1. amorphous In-Ga-Zn-O (In:Ga:Zn = 2:1:2), Ga atom (neighbours O at 1.83, 1.86 and 1.96 Å; nearest metal Ga at 2.72 Å; 2.26 Å from the defect) with the most spin in its sphere at an O vacancy holding one H (charge 0; as H on metal; the missing O was bonded to 2 Ga and 1 Zn; nearest metals Ga at 1.7 Å, Zn at 1.9 Å, Ga at 2.3 Å, Zn at 3.0 Å and In at 3.4 Å): LAK on r2SCAN geometries (remark: a learned potential made the glass; it may ionize in a larger cell; this form is never the stable one in HSE06) net s spin on the atom (in its PAW sphere) 0.163 electrons, net p spin on the atom (in its PAW sphere) 0.122 electrons, net d spin on the atom (in its PAW sphere) -0.003 electrons
2. amorphous oxide of In and Ga in the atomic ratio 1:1, O atom (neighbours In at 2.04 Å (which has 3 O), In at 2.07 Å (5 O), In at 2.10 Å (6 O); 2.98 Å from the defect) at an O vacancy with one H 3.2 Å away (charge 0; as H on metal; the missing O was bonded to 1 In and 2 Ga; the metals nearest to the vacant site are In at 1.6 Å, Ga at 2.0 Å, Ga at 2.7 Å, Ga at 3.5 Å and In at 3.7 Å): LAK on r2SCAN geometries (remark: a learned potential made the glass; this form is never the stable one in HSE06) net s spin on the atom (in its PAW sphere) 0.005 electrons, net p spin on the atom (in its PAW sphere) 0.063 electrons
3. amorphous InGaZnO4 with a low mass density of 5.24 g cm⁻³, O atom (neighbours In at 2.11 Å (which has 4 O), In at 2.14 Å (4 O), In at 2.20 Å (5 O), In at 2.32 Å (6 O); 3.58 Å from the defect) at an O vacancy with one H 4.1 Å away (charge 0; as H on metal; the missing O was bonded to 2 In and 1 Zn; the metals nearest to the vacant site are In at 1.8 Å, In at 1.9 Å, Zn at 2.2 Å, Zn at 2.5 Å and In at 3.5 Å): r2SCAN meta-GGA (remark: a learned potential made the glass; this form is never the stable one in HSE06) net s spin on the atom (in its PAW sphere) 0.004 electrons, net p spin on the atom (in its PAW sphere) 0.040 electrons
4. amorphous oxide of Ga and Zn in the atomic ratio 2:1, O atom (neighbours Ga at 1.88 Å (which has 3 O), Ga at 1.90 Å (5 O), Zn at 2.04 Å (5 O); 3.01 Å from the defect) at an O vacancy (charge +1; the missing O was bonded to 2 Ga and 1 Zn; nearest metals Ga at 1.9 Å, Zn at 2.2 Å, Ga at 2.7 Å, Ga at 3.1 Å and Ga at 3.3 Å): HSE06 on r2SCAN geometries (remark: a learned potential made the glass; this form is never the stable one in HSE06) net s spin on the atom (in its PAW sphere) 0.006 electrons, net p spin on the atom (in its PAW sphere) 0.056 electrons
5. amorphous oxide of In and Zn in the atomic ratio 5:1, In atom (neighbours O at 2.03, 2.08, 2.10, 2.13 and 2.23 Å; nearest metal In at 3.26 Å; 2.76 Å from the defect) at interstitial H (charge 0; as H on metal; nearest metals Zn at 1.8 Å, In at 2.2 Å, In at 2.8 Å, In at 3.0 Å and Zn at 3.1 Å): LAK on r2SCAN geometries (remark: a learned potential made the glass; the structure isn't a minimum in HSE06; this form is never the stable one in HSE06) net s spin on the atom (in its PAW sphere) -0.002 electrons, net p spin on the atom (in its PAW sphere) -0.002 electrons, net d spin on the atom (in its PAW sphere) 0.001 electrons
6. amorphous oxide of Ga and Zn in the atomic ratio 5:1, O atom (neighbours Ga at 1.86 Å (which has 5 O), Ga at 1.87 Å (3 O), Ga at 1.87 Å (4 O); 2.99 Å from the defect) at an O vacancy with one H 2.3 Å away (charge 0; as H on metal; the missing O was bonded to 3 Ga; the metals nearest to the vacant site are Ga at 1.8 Å, Ga at 2.0 Å, Ga at 2.2 Å, Ga at 3.1 Å and Zn at 3.4 Å): r2SCAN meta-GGA (remark: a learned potential made the glass; this form is never the stable one in HSE06) net s spin on the atom (in its PAW sphere) 0.006 electrons, net p spin on the atom (in its PAW sphere) 0.035 electrons
7. Ga2O3 (amorphous), Ga atom (neighbours O at 1.83, 1.83, 1.86 and 1.88 Å; nearest metal Ga at 2.82 Å; 4.97 Å from the defect) at an O vacancy holding one H (charge 0; as H on metal; the missing O was bonded to 3 Ga; nearest metals Ga at 1.9 Å, Ga at 2.1 Å, Ga at 2.3 Å, Ga at 3.1 Å and Ga at 3.1 Å): HSE06 on r2SCAN geometries (remark: a learned potential made the glass; this form is never the stable one in HSE06) net s spin on the atom (in its PAW sphere) 0.005 electrons, net p spin on the atom (in its PAW sphere) 0.004 electrons, net d spin on the atom (in its PAW sphere) 0.001 electrons
8. amorphous oxide of In and Ga in the atomic ratio 3:1, O atom (neighbours Ga at 1.85 Å (which has 3 O), In at 2.23 Å (5 O), In at 2.27 Å (6 O); 3.12 Å from the defect) at an O vacancy with one H 2.6 Å away (charge 0; as H on metal; the missing O was bonded to 2 In and 1 Ga; the metals nearest to the vacant site are Ga at 1.9 Å, In at 2.3 Å, In at 2.3 Å, Ga at 3.0 Å and In at 3.4 Å): HSE06 on r2SCAN geometries (remark: a learned potential made the glass; this form is never the stable one in HSE06) net s spin on the atom (in its PAW sphere) 0.006 electrons, net p spin on the atom (in its PAW sphere) 0.069 electrons
9. amorphous oxide of Ga and Zn in the atomic ratio 1:2, Ga atom (neighbours O at 1.83, 1.83, 1.87 and 1.89 Å; nearest metal Ga at 2.93 Å; 4.3 Å from the defect) at an O vacancy with one H 2.9 Å away (charge 0; as H on metal; the missing O was bonded to 1 Ga and 3 Zn; the metals nearest to the vacant site are Zn at 1.7 Å, Zn at 1.9 Å, Ga at 3.4 Å, Zn at 3.4 Å and Ga at 3.6 Å): r2SCAN meta-GGA (remark: a learned potential made the glass; this form is never the stable one in HSE06) net s spin on the atom (in its PAW sphere) 0.001 electrons, net p spin on the atom (in its PAW sphere) 0.000 electrons, net d spin on the atom (in its PAW sphere) 0.000 electrons
10. amorphous In-Ga-Zn-O (In:Ga:Zn = 2:3:1), In atom (neighbours O at 2.11, 2.13, 2.14, 2.18 and 2.23 Å; nearest metal Ga at 2.95 Å; 4.95 Å from the defect) at an O vacancy with one H 2.3 Å away (charge 0; as H on metal; the missing O was bonded to 2 Ga and 1 Zn; the metals nearest to the vacant site are Ga at 1.6 Å, Zn at 2.6 Å, Ga at 2.9 Å, Zn at 3.4 Å and Ga at 3.4 Å): HSE06 on r2SCAN geometries (remark: a learned potential made the glass; this form is never the stable one in HSE06) net s spin on the atom (in its PAW sphere) 0.009 electrons, net p spin on the atom (in its PAW sphere) 0.004 electrons, net d spin on the atom (in its PAW sphere) 0.001 electrons
11. amorphous oxide of In and Ga in the atomic ratio 1:5, O atom (neighbours Ga at 1.89 Å (which has 4 O), Ga at 1.92 Å (5 O), Ga at 2.07 Å (4 O); 2.68 Å from the defect) at an O vacancy with one H 3.3 Å away (charge 0; as H on metal; the missing O was bonded to 3 Ga; the metals nearest to the vacant site are Ga at 1.4 Å, Ga at 1.8 Å, Ga at 2.2 Å, Ga at 3.2 Å and Ga at 3.6 Å): r2SCAN meta-GGA (remark: a learned potential made the glass; this form is never the stable one in HSE06) net s spin on the atom (in its PAW sphere) 0.009 electrons, net p spin on the atom (in its PAW sphere) 0.052 electrons
12. amorphous oxide of In and Zn in the atomic ratio 1:5, O atom (neighbours Zn at 1.98 Å (which has 4 O), Zn at 2.03 Å (4 O), In at 2.11 Å (3 O), In at 2.34 Å (5 O); 3.35 Å from the defect) at an O vacancy with one H 2.7 Å away (charge 0; as H on metal; the missing O was bonded to 1 In and 2 Zn; the metals nearest to the vacant site are In at 1.7 Å, Zn at 2.2 Å, Zn at 2.5 Å, Zn at 2.6 Å and Zn at 3.1 Å): HSE06 on r2SCAN geometries (remark: a learned potential made the glass; this form is never the stable one in HSE06) net s spin on the atom (in its PAW sphere) 0.003 electrons, net p spin on the atom (in its PAW sphere) 0.052 electrons
13. amorphous oxide of Ga and Zn in the atomic ratio 1:5, O atom (neighbours Ga at 1.79 Å (which has 4 O), Zn at 1.89 Å (3 O), Zn at 1.97 Å (4 O); 3.08 Å from the defect) at an O vacancy holding one H (charge 0; as H on metal; the missing O was bonded to 4 Zn; nearest metals Zn at 1.9 Å, Zn at 2.0 Å, Zn at 2.1 Å, Zn at 2.4 Å and Zn at 3.6 Å): r2SCAN meta-GGA (remark: a learned potential made the glass; this form is never the stable one in HSE06) net s spin on the atom (in its PAW sphere) 0.005 electrons, net p spin on the atom (in its PAW sphere) 0.052 electrons
14. amorphous In-Ga-Zn oxide (In:Ga:Zn = 10:1:1), H atom (neighbours In at 1.98 Å (which has 5 O), In at 2.00 Å (3 O); nearest O at 2.58 and 2.60 Å) at an O vacancy holding one H (charge 0; as H on metal; the missing O was bonded to 4 In; nearest metals In at 1.9 Å, In at 2.0 Å, In at 2.5 Å, In at 2.9 Å and In at 4.1 Å): LAK on r2SCAN geometries (remark: a learned potential made the glass; it may ionize in a larger cell; this form is never the stable one in HSE06) net s spin on the atom (in its PAW sphere) 0.071 electrons
15. amorphous In-Ga-Zn-O (In:Ga:Zn = 2:1:3), O atom (neighbours Zn at 1.99 Å (which has 4 O), Zn at 2.01 Å (4 O), In at 2.13 Å (6 O), In at 2.24 Å (5 O); 3.48 Å from the defect) at an O vacancy with one H 2.1 Å away (charge 0; as H on metal; the missing O was bonded to 2 In, 1 Ga and 1 Zn; the metals nearest to the vacant site are In at 1.7 Å, In at 1.8 Å, Ga at 2.5 Å, Zn at 2.6 Å and Zn at 3.2 Å): r2SCAN meta-GGA (remark: a learned potential made the glass; this form is never the stable one in HSE06) net s spin on the atom (in its PAW sphere) 0.003 electrons, net p spin on the atom (in its PAW sphere) 0.049 electrons
16. amorphous In-Ga-Zn-O (In:Ga:Zn = 1:3:6), In atom (neighbours O at 2.03, 2.06, 2.10 and 2.13 Å; nearest metal Zn at 2.96 Å; 4.64 Å from the defect) at an O vacancy holding one H (charge 0; as H on metal; the missing O was bonded to 1 Ga and 3 Zn; nearest metals Zn at 1.6 Å, Ga at 1.8 Å, Zn at 2.2 Å, Zn at 2.7 Å and Zn at 3.5 Å): r2SCAN meta-GGA (remark: a learned potential made the glass; this form is never the stable one in HSE06) net s spin on the atom (in its PAW sphere) 0.007 electrons, net p spin on the atom (in its PAW sphere) 0.003 electrons, net d spin on the atom (in its PAW sphere) 0.000 electrons
17. amorphous In-Ga-Zn-O (In:Ga:Zn = 2:1:1), H atom (neighbours Zn at 1.68 Å (which has 3 O), Zn at 1.77 Å (3 O), In at 2.44 Å (4 O); nearest O at 2.59 and 2.69 Å) at an O vacancy with one H 2.0 Å away (charge 0; as H on metal; the missing O was bonded to 1 In, 1 Ga and 1 Zn; the metals nearest to the vacant site are Ga at 1.7 Å, In at 2.3 Å, Zn at 2.6 Å, Zn at 2.9 Å and Ga at 3.4 Å): LAK on r2SCAN geometries (remark: a learned potential made the glass; this form is never the stable one in HSE06) net s spin on the atom (in its PAW sphere) 0.022 electrons
18. amorphous In-Ga-Zn-O (In:Ga:Zn = 5:1:6), O atom (neighbours Zn at 1.88 Å (which has 3 O), Zn at 2.01 Å (4 O), Zn at 2.02 Å (4 O), Zn at 2.10 Å (4 O); 2.3 Å from the defect) at an O vacancy with one H 4.0 Å away (charge 0; as H on metal; the missing O was bonded to 4 Zn; the metals nearest to the vacant site are Zn at 1.7 Å, Zn at 1.9 Å, Zn at 2.0 Å, In at 2.5 Å and Zn at 3.2 Å): LAK on r2SCAN geometries (remark: a learned potential made the glass; it may ionize in a larger cell; this form is never the stable one in HSE06) net s spin on the atom (in its PAW sphere) 0.004 electrons, net p spin on the atom (in its PAW sphere) 0.060 electrons
19. amorphous In-Ga-Zn-O (In:Ga:Zn = 1:1:2), H atom (neighbours Zn at 1.69 Å (which has 3 O), Zn at 1.75 Å (4 O); nearest O at 2.57 and 2.82 Å) at an O vacancy with one H 4.7 Å away (charge 0; as H on metal; the missing O was bonded to 1 In and 2 Zn; the metals nearest to the vacant site are In at 1.6 Å, Zn at 2.2 Å, Zn at 2.4 Å, Zn at 3.1 Å and Ga at 3.4 Å): LAK on r2SCAN geometries (remark: a learned potential made the glass; it may ionize in a larger cell; this form is never the stable one in HSE06) net s spin on the atom (in its PAW sphere) 0.003 electrons
20. amorphous In-Ga-Zn-O (In:Ga:Zn = 3:2:1), H atom (neighbours In at 1.89 Å (which has 4 O), In at 2.06 Å (5 O), In at 2.20 Å (5 O); nearest O at 2.48 and 2.66 Å) at an O vacancy holding one H (charge 0; as H on metal; the missing O was bonded to 4 In; nearest metals In at 2.1 Å, In at 2.1 Å, In at 2.1 Å, In at 2.6 Å and In at 2.9 Å): r2SCAN meta-GGA (remark: a learned potential made the glass; it may ionize in a larger cell; this form is never the stable one in HSE06) net s spin on the atom (in its PAW sphere) 0.006 electrons
21. amorphous In-Ga-Zn oxide (In:Ga:Zn = 1:1:4), In atom (neighbours O at 2.17, 2.19, 2.22, 2.22, 2.35 and 2.54 Å; H at 2.13 Å; nearest metal Zn at 3.09 Å; 2.12 Å from the defect) at an O vacancy with one H 2.3 Å away (charge 0; as H on metal; the missing O was bonded to 1 In and 3 Zn; the metals nearest to the vacant site are Zn at 1.7 Å, Zn at 1.8 Å, Zn at 1.8 Å, In at 2.3 Å and Ga at 3.6 Å): LAK on r2SCAN geometries (remark: a learned potential made the glass; it may ionize in a larger cell; this form is never the stable one in HSE06) net s spin on the atom (in its PAW sphere) 0.004 electrons, net p spin on the atom (in its PAW sphere) 0.007 electrons, net d spin on the atom (in its PAW sphere) 0.003 electrons
22. amorphous oxide of In and Zn in the atomic ratio 2:1, O atom (neighbours In at 2.12 Å (which has 6 O), In at 2.14 Å (3 O), Zn at 2.15 Å (4 O), In at 2.20 Å (5 O); 2.47 Å from the defect) at an O vacancy with one H 3.6 Å away (charge 0; as H on metal; the missing O was bonded to 3 In; the metals nearest to the vacant site are In at 2.0 Å, In at 2.0 Å, In at 2.7 Å, In at 3.4 Å and In at 3.5 Å): HSE06 on r2SCAN geometries (remark: a learned potential made the glass; it may ionize in a larger cell; this form is never the stable one in HSE06) net s spin on the atom (in its PAW sphere) 0.004 electrons, net p spin on the atom (in its PAW sphere) 0.037 electrons
23. amorphous In-Ga-Zn oxide (In:Ga:Zn = 1:2:1), Ga atom (neighbours O at 1.80, 1.83 and 1.85 Å; H at 1.65 Å; nearest metal Ga at 2.84 Å; 1.65 Å from the defect) at an O vacancy holding one H (charge 0; as H on metal; the missing O was bonded to 2 Ga and 1 Zn; nearest metals Zn at 1.7 Å, Ga at 1.9 Å, Ga at 1.9 Å, Ga at 3.1 Å and Zn at 3.3 Å): LAK on r2SCAN geometries (remark: a learned potential made the glass; it may ionize in a larger cell; this form is never the stable one in HSE06) net s spin on the atom (in its PAW sphere) 0.024 electrons, net p spin on the atom (in its PAW sphere) 0.037 electrons, net d spin on the atom (in its PAW sphere) 0.008 electrons
24. amorphous In-Ga-Zn-O (In:Ga:Zn = 1:4:1), In atom (neighbours O at 2.07, 2.09, 2.16, 2.20 and 2.38 Å; nearest metal Ga at 3.03 Å; 4.32 Å from the defect) at an O vacancy holding one H (charge 0; as H on metal; the missing O was bonded to 1 In and 2 Ga; nearest metals Ga at 1.7 Å, Ga at 2.1 Å, In at 3.0 Å, Ga at 3.2 Å and Ga at 3.3 Å): LAK on r2SCAN geometries (remark: a learned potential made the glass; it may ionize in a larger cell; this form is never the stable one in HSE06) net s spin on the atom (in its PAW sphere) 0.003 electrons, net p spin on the atom (in its PAW sphere) -0.002 electrons, net d spin on the atom (in its PAW sphere) 0.001 electrons